Simulation summary

DFT (r2SCAN) predicts that a neutral vacant Cu site in CuGaOS in No. 14 (Cu-rich) has a formation enthalpy of -0.01 eV.

r²SCAN+rVV10 gives a neutral vacant O site in Tl4Nb4O13 in No. 51 (O-rich) a formation enthalpy of 1.65 eV.

DFT (r2SCAN) gives a neutral Mg vacancy in Mg6SeS5 in C2/m (Mg-rich) a formation enthalpy of 5.55 eV.

DFT (r2SCAN) gives a neutral N vacancy in Li2SnN2 in P-3m1 (N-rich) a formation enthalpy of 3.40 eV.

r²SCAN+rVV10 predicts that a neutral vacant Te site in HoBiTe3 in No. 160 (Te-rich) has a formation enthalpy of 2.11 eV.

DFT (r2SCAN) gives a neutral vacant In site in Ag2In2TeS3 in No. 5 (In-rich) a formation enthalpy of 3.73 eV.

DFT (r2SCAN) predicts that a neutral vacant S site in BiSc3S6 in No. 11 (S-rich) has a formation enthalpy of 1.81 eV.

DFT (r2SCAN) gives a neutral vacant Se site in Sr2SnSe4 in No. 40 (Se-rich) a formation enthalpy of 1.64 eV.

DFT (r2SCAN) predicts that a neutral vacant N site in Ba4TiN4 in No. 2 (N-rich) has a formation enthalpy of 2.54 eV.

DFT (r2SCAN) predicts that a neutral O vacancy in ilmenite-type NiMnO3 in R-3 (O-rich) has a formation enthalpy of 3.95 eV.

r²SCAN+U gives a neutral O vacancy in Mn2SiO4 in Pnma (O-rich) a formation enthalpy of 5.83 eV.

DFT (r2SCAN) gives a neutral N vacancy in GaHf4N3 in P63/mmc (N-rich) a formation enthalpy of 3.69 eV.

DFT (r2SCAN) gives a neutral vacant Au site in PrAu2In in No. 225 (Au-rich) a formation enthalpy of 0.77 eV.

DFT (r2SCAN) gives a neutral vacant N site in Ca19In8N7 in No. 225 (N-rich) a formation enthalpy of 3.04 eV.

DFT (r2SCAN) predicts that a neutral vacant B site in Ti4BN2 in No. 63 (B-rich) has a formation enthalpy of 2.02 eV.

r²SCAN+rVV10 gives a neutral vacant Hg site in Hg3BeTe4 in No. 215 (Hg-rich) a formation enthalpy of 1.29 eV.

DFT (r2SCAN) predicts that a neutral vacant N site in NiMn2N2 in No. 139 (N-rich) has a formation enthalpy of 1.00 eV.

DFT (r2SCAN) gives a neutral vacant O site in cubic perovskite SrTiO3 (O-rich) a formation enthalpy of 5.01 eV.

DFT-PBEsol predicts that a neutral vacant N site in ScZr2N in No. 194 (N-rich) has a formation enthalpy of 4.01 eV.

DFT (r2SCAN) predicts that a neutral vacant O site in Ti2Sn3O10 in No. 35 (O-rich) has a formation enthalpy of 4.25 eV.

r²SCAN+rVV10 predicts that a neutral vacant Al site in GaAl2Sb3 in No. 9 (Al-rich) has a formation enthalpy of 2.83 eV.

DFT (r2SCAN) gives a neutral vacant Sr site in Sr3Au4Si4 in No. 71 (Sr-rich) a formation enthalpy of 3.58 eV.

DFT (r2SCAN) gives a neutral vacant O site in Sc3BO6 in No. 36 (O-rich) a formation enthalpy of 6.37 eV.

DFT (r2SCAN) predicts that a neutral vacant Mn site in Mn3Al10 in No. 194 (Mn-rich) has a formation enthalpy of 1.43 eV.